Simulation summary

According to PBE, Ge₃Si₃N₈ (space group R3) (+1% biaxial strain in the (0001) plane) has a mean in-plane normal stress in the tension-positive convention of 4.825 GPa.
According to r2SCAN, the yttrium scandium gallium nitride YSc₄GaN₆ (space group Cmmm) (-1.6% biaxial strain in the (010) plane) has a mean in-plane normal stress in the tension-positive convention of -7.033 GPa.
At the GFN1-xTB (tight binding) level, the indium gallium oxide InGa₃O₆ (space group R3) (+2.4% biaxial strain in the (0001) plane, other dimensions held) shows a mean in-plane normal stress in the tension-positive convention of 6.717 GPa.
At the PBE+D3(BJ) level, SbGaSe2Te (space group C2/m) (+3% biaxial strain in the (100) plane) shows a mean in-plane normal stress in the tension-positive convention of 2.074 GPa.
According to LDA, the zinc tungsten oxide Zn₄WO₇ (space group F-43m) (+2% biaxial strain in the (111) plane) has a mean in-plane normal stress in the tension-positive convention of 4.984 GPa.
At the SevenNet-l3i5 (machine-learned potential) level, Co2PtPd (space group P4mm) (-3.6% biaxial strain in the (110) plane) shows a mean in-plane normal stress in the tension-positive convention of -9.144 GPa.
According to PBEsol, β-trigermanium tetranitride (space group P6₃/m) (+2.4% biaxial strain in the (0001) plane) has a mean in-plane normal stress in the tension-positive convention of 9.338 GPa.
At the PBEsol level, Sr2TiRuO6 (space group I4/m) (+1.6% biaxial strain in the (001) plane) (remark: doubtful) shows a mean in-plane normal stress in the tension-positive convention of 5.804 GPa and a spin polarization near E_F of -44.14 %.
At the PBE level, ZrHfGe₂O₈ (space group I-4) (-2% biaxial strain in the (001) plane) shows a mean in-plane normal stress in the tension-positive convention of -9.600 GPa.
At the LDA level, TaNb2CN2 (space group C2) (+2.4% biaxial strain in the (100) plane) shows a mean in-plane normal stress in the tension-positive convention of 14.21 GPa.
According to r2SCAN, the tungsten molybdenum oxide WMoO₆ (space group Imma) (+1.5% biaxial strain in the (001) plane) has a mean in-plane normal stress in the tension-positive convention of 6.462 GPa.